alpha′-Ag3In [Pm-3m] was studied in BLYP (remark: doubtful), where its DOS within ~0.4 eV of EF equals 0.330 states/eV per atom.
Within HSE06, La8SiGe7 [Cm] is found to have a DOS within ~0.4 eV of EF of 0.607 states/eV per atom and an E_mix (ref. LaGe and LaSi, both Cmcm) of 2.042 meV per atom.
A B(C) center in ordered Ta2Ga0.5Al0.5C [P-6m2] (1 out of 8) was studied in PBEsol, where its DOS within ~0.4 eV of EF equals 0.324 states/eV per atom.
Within HSE06, a Vac(C) (q = 0) center in Sc2Mn2CSi2 [I4/mmm] (supercell size: 35 atoms) is found to have a DOS within ~0.4 eV of EF of 0.370 states/eV per atom, a degree of spin polarisation around EF of 11.13 %, a total spin magnetic moment of the cell of 37.99 Bohr magnetons and a largest local magnetic moment (spin contribution) of 3.188 Bohr magnetons.
PtCu3 [R-3m] was studied in PBEsol, where its DOS within ~0.4 eV of EF equals 0.366 states/eV per atom.
A Hg(Ga) center in MAX-phase niobium gallium carbide (1 out of 8) was studied in HSE06, where its DOS within ~0.4 eV of EF equals 0.322 states/eV per atom.
ZrRuCoGa [F-43m] was studied in LDA, where its DOS within ~0.4 eV of EF equals 0.309 states/eV per atom.
antiperovskite Fe3NiN was studied in BLYP, where its DOS within ~0.4 eV of EF equals 1.165 states/eV per atom, its degree of spin polarisation around EF equals -39.05 % and its largest local magnetic moment (spin contribution) equals 2.023 Bohr magnetons.
Within r2SCAN, Fe5CoPdPt3 [Pmm2] is found to have a DOS within ~0.4 eV of EF of 0.683 states/eV per atom, a degree of spin polarisation around EF of -65.20 %, a largest local magnetic moment (spin contribution) of 3.326 Bohr magnetons and an E_mix (ref. Fe5CoPt4 and Fe5CoPd4, both Pmmm) of -5.340 meV per atom.
ordered Al0.5Ga0.5B2 [Immm] was studied in HSE06, where its DOS within ~0.4 eV of EF equals 0.119 states/eV per atom.
Y2Pt2Bi [P4/mbm] was studied in rev-vdW-DF2 (remark: doubtful), where its DOS within ~0.4 eV of EF equals 0.424 states/eV per atom.
ZrIr3Ge4 [Pm] was studied in PBEsol, where its DOS within ~0.4 eV of EF equals 0.480 states/eV per atom.
Fe6AlGe [P4/mmm] was studied in PBEsol, where its DOS within ~0.4 eV of EF equals 0.709 states/eV per atom, its degree of spin polarisation around EF equals -43.53 % and its largest local magnetic moment (spin contribution) equals 2.315 Bohr magnetons.
Within PBEsol, MgSc2Ni [P4/mmm] is found to have a DOS within ~0.4 eV of EF of 0.828 states/eV per atom.
Within PBEsol, a Vac(Ru) (q = 0) center in Ta2NbRu [Fm-3m] (supercell size: 32 atoms) is found to have a DOS within ~0.4 eV of EF of 0.768 states/eV per atom.
A Ta(Mo) (q = 0) center in Ta7Mo [P2/m] (supercell size: 32 atoms) was studied in r2SCAN, where its DOS within ~0.4 eV of EF equals 1.173 states/eV per atom.